With PET-OMat-S+D3(BJ) (machine-learned potential), we obtain for AsTeS₂ (P1) (remark: doubtful: it relaxed to a cell whose proportions differ from the given one's by over 8%) a Voigt–Reuss–Hill shear modulus of 11.86 GPa, a polycrystalline Young's modulus (Hill) of 27.25 GPa and an isotropic Poisson ratio (VRH) of 0.148.

Calculations on ordered Hg₀.₅Zn₀.₅S₀.₅Se₀.₅ (P222₁) with Stillinger-Weber (force field) yield a Voigt–Reuss–Hill shear modulus of 26.11 GPa, a polycrystalline Young's modulus (Hill) of 69.67 GPa and an isotropic Poisson ratio (VRH) of 0.334.

With PET-OMat-S (machine-learned potential), we obtain for CaMnF₆ (C2/m) a Voigt–Reuss–Hill shear modulus of 26.07 GPa, a polycrystalline Young's modulus (Hill) of 55.08 GPa, an isotropic Poisson ratio (VRH) of 0.057, a longitudinal wave velocity of the polycrystalline aggregate of 4.582 km s⁻¹, an aggregate shear-wave velocity V_S of 3.141 km s⁻¹ and a Debye temperature from elastic constants of 400.7 K.

Calculations on Ti₃CoSi₂ (Pnnm) with SevenNet-l3i5 (machine-learned potential) yield a Voigt–Reuss–Hill shear modulus of 86.50 GPa, a polycrystalline Young's modulus (Hill) of 223.8 GPa, an isotropic Poisson ratio (VRH) of 0.293, a longitudinal wave velocity of the polycrystalline aggregate of 7.688 km s⁻¹, an aggregate shear-wave velocity V_S of 4.157 km s⁻¹ and a Debye temperature from elastic constants of 569.0 K.

Calculations on Sr2Bi2O2Te3 (C2/m) with MACE-MPA-0+D3(BJ) (machine-learned potential) yield a Voigt–Reuss–Hill shear modulus of 19.00 GPa, a polycrystalline Young's modulus (Hill) of 48.33 GPa, an isotropic Poisson ratio (VRH) of 0.272, a longitudinal wave velocity of the polycrystalline aggregate of 2.995 km s⁻¹, an aggregate shear-wave velocity V_S of 1.677 km s⁻¹ and a Debye temperature from elastic constants of 184.0 K.

Calculations on CsBrF (I4/mmm) with HSE yield a Voigt–Reuss–Hill shear modulus of 6.65 GPa, a polycrystalline Young's modulus (Hill) of 17.65 GPa, an elastic modulus C11 of 23.52 GPa, an elastic modulus C12 of 10.59 GPa, an elastic modulus C13 of 11.38 GPa and an elastic modulus C33 of 45.08 GPa.

Calculations on Zr₆GaBi₂ (P6̄2m) with PET-OMAD-S (machine-learned potential) yield a Voigt–Reuss–Hill shear modulus of 45.03 GPa, a polycrystalline Young's modulus (Hill) of 117.5 GPa, an elastic modulus C11 of 163.2 GPa, an elastic modulus C12 of 77.27 GPa, an elastic modulus C13 of 77.31 GPa and an elastic modulus C33 of 122.5 GPa.

With PET-OMat-S (machine-learned potential), we obtain for Y₃Cu₃AlIn₂ (Amm2) a Voigt–Reuss–Hill shear modulus of 42.67 GPa, a polycrystalline Young's modulus (Hill) of 107.8 GPa, a highest zone-center phonon frequency of the computed cell of 245.8 cm⁻¹, a ΔE_mix vs. P6̄2m YCuIn and P6̄2m YCuAl of 2.458 meV per atom, an isotropic Poisson ratio (VRH) of 0.263 and a longitudinal wave velocity of the polycrystalline aggregate of 4.546 km s⁻¹.

With MACE-MPA-0 (machine-learned potential), we obtain for Fe₁₀B₄GaGe (I422) a Voigt–Reuss–Hill shear modulus of 101.5 GPa, a polycrystalline Young's modulus (Hill) of 258.6 GPa, a highest zone-center phonon frequency of the computed cell of 559.6 cm⁻¹, a ΔE_mix vs. I4/mcm Fe₅B₂Ga and I4/mcm Fe₅B₂Ge of -1.828 meV per atom, an isotropic Poisson ratio (VRH) of 0.275 and a longitudinal wave velocity of the polycrystalline aggregate of 6.537 km s⁻¹.

With PET-OMat-S (machine-learned potential), we obtain for FePd₂SeS (Ima2) a Voigt–Reuss–Hill shear modulus of 43.81 GPa, a polycrystalline Young's modulus (Hill) of 116.7 GPa, a highest zone-center phonon frequency of the computed cell of 390.8 cm⁻¹, a ΔE_mix vs. Ibam FePd₂Se₂ and Ibam FePd₂S₂ of 5.388 meV per atom, an isotropic Poisson ratio (VRH) of 0.332 and a longitudinal wave velocity of the polycrystalline aggregate of 4.608 km s⁻¹.

Calculations on IrRh₃Cu₃ (P6₃/m) with PET-MAD-S 1.6 (machine-learned potential) yield a Voigt–Reuss–Hill shear modulus of 78.73 GPa, a polycrystalline Young's modulus (Hill) of 209.7 GPa, an elastic modulus C11 of 324.8 GPa, an elastic modulus C12 of 164.3 GPa, an elastic modulus C13 of 132.6 GPa and an elastic modulus C33 of 364.1 GPa.

With MACE-MPA-0 (machine-learned potential), we obtain for RbSr2BiO5 (Immm) a Voigt–Reuss–Hill shear modulus of 38.41 GPa, a polycrystalline Young's modulus (Hill) of 98.60 GPa, an isotropic Poisson ratio (VRH) of 0.284, a longitudinal wave velocity of the polycrystalline aggregate of 4.743 km s⁻¹, an aggregate shear-wave velocity V_S of 2.607 km s⁻¹ and a Debye temperature from elastic constants of 330.4 K.

With MACE-MPA-0 (machine-learned potential), we obtain for SrPtZn (P6̄m2) a Voigt–Reuss–Hill shear modulus of 22.32 GPa, a polycrystalline Young's modulus (Hill) of 59.02 GPa, an elastic modulus C11 of 102.5 GPa, an elastic modulus C12 of 65.57 GPa, an elastic modulus C13 of 31.44 GPa and an elastic modulus C33 of 65.31 GPa.

Calculations on MgCaO₂ (Pmmn) with GGA-PBEsol yield a Voigt–Reuss–Hill shear modulus of 89.38 GPa, a polycrystalline Young's modulus (Hill) of 218.9 GPa, an isotropic Poisson ratio (VRH) of 0.225, a longitudinal wave velocity of the polycrystalline aggregate of 8.512 km s⁻¹, an aggregate shear-wave velocity V_S of 5.074 km s⁻¹ and a Debye temperature from elastic constants of 740.3 K.

With SevenNet-l3i5 (machine-learned potential), we obtain for Ni₂AlSiGe₂ (P1) a Voigt–Reuss–Hill shear modulus of 38.37 GPa, a polycrystalline Young's modulus (Hill) of 104.9 GPa, a highest zone-center phonon frequency of the computed cell of 329.1 cm⁻¹, a ΔE_mix vs. C2221 Ni₂AlGe₃ and C2221 Ni₂AlSi₃ of 8.875 meV per atom, an isotropic Poisson ratio (VRH) of 0.367 and a longitudinal wave velocity of the polycrystalline aggregate of 5.451 km s⁻¹.

Calculations on As₄S₃O (P1) with rVV10 yield a Voigt–Reuss–Hill shear modulus of 12.14 GPa, a polycrystalline Young's modulus (Hill) of 31.30 GPa, a highest zone-center phonon frequency of the computed cell of 468.9 cm⁻¹ and an isotropic Poisson ratio (VRH) of 0.290.